First-principles data

Compound	Space group	System	Theory	E_surf [J/m²]
Ag3Sb(100) slab	Pmmn	film 4.9 angstroms in thickness	PET-OMat-S (machine-learned potential)	0.45